DFT results

| crystal | symmetry | case | method | remark | result |
|---|---|---|---|---|---|
| C15 TaV2 | - | ε_[110] = -1%, uniaxial | HISS | - | DOS within ~0.2 eV of E_F 1.084 states/eV per atom; ΔE vs. the undeformed cell -0.076 meV per atom; uniaxial normal stress (compression negative) -0.189 GPa |
| tetragonal Y2AsBi | P4/nmm | - | PET-MAD-S 1.6 (machine-learned potential) | without LO-TO splitting | highest optical phonon frequency at Γ 261 1/cm |
| monoclinic Ga3AlSbAs3 | Pm | - | LAK | doubtful: it includes the strain energy of another functional's geometry | ΔH_f -0.41 eV per atom |
| trigonal GeSn2S5Se | P3m1 | - | rVV10 | - | electron effective mass 0.41 m₀ |
| Ba2SrCaSe4 | P2/m | - | PBEsol | - | lowest Γ-point phonon frequency excluding acoustic modes (imaginary reported as negative) 57.75 1/cm; one-third of the trace of the high-frequency dielectric tensor 5.638; κ_l,avg (300 K) 4.095 W/m·K; orientation-averaged phonon thermal conductivity at 300 K for isotopically pure material 4.164 W/m·K; directionally averaged long-wavelength refractive index 2.374 |
| rhombohedral Mg2Co3As | R-3m | - | HSE06 | doubtful | volume per atom 14.6 Å^3/atom |
| rhombohedral Ga3AlPAs3 | R3m | +1.2% equibiaxial strain in (11-20) | HSE06 | - | cell length a 4.010 Å; unit cell dimension c 39.48 Å; density 4.499 g/cm3; average distance from each atom to its closest neighbor 2.433 Å; shortest bond length from Ga to its first coordination sphere 2.388 Å; largest Ga–ligand distance in the first coordination shell 2.484 Å |
| monoclinic Sb2Se2BrCl | Cm | - | PET-OMat-S+D3(BJ) (machine-learned potential) | - | G_VRH 11.65 GPa; aggregate Young's modulus Y (VRH) 29.73 GPa; highest Γ-point phonon frequency of the simulation cell 227.2 1/cm; mixing energy relative to SbSeCl and SbSeBr in the P63mc structure 1.022 meV per atom; Poisson's ratio (Hill) 0.276 |
| La2NiZnSi2 | Pmm2 | - | PBEsol | doubtful: it relaxed to a cell whose proportions differ from the given one's by over 8% | compression modulus 88 GPa |
| orthorhombic Sr3CaS3O | Amm2 | - | PBEsol | - | longitudinal sound velocity v_l (polycrystalline) 4.617 km/s; polycrystalline shear wave velocity 2.808 km/s; Debye temperature Θ_D from the average sound velocity 321.1 K |
| trigonal Ca2SCl2 | P-3m1 | - | RPA@r2SCAN | - | ΔH_f -2.62 eV per atom |
| tetragonal CuZnHgBS4 | I-4 | - | LDA | - | volume per atom 17.2 Å^3/atom |